{"compound": "Ag8PdZnAl2", "space_group": "No. 99", "system": "dopant pair: middle", "method": "HISS", "electronic density of states near the Fermi level (within about 0.4 eV) [states/eV per atom]": 0.232}
{"compound": "CoCu6Al", "space_group": "No. 123", "system": "neutral vacancy on the Al sublattice (VAl), pure-element reservoirs, 32-atom supercell", "method": "r2SCAN", "energy of formation [eV]": 1.84}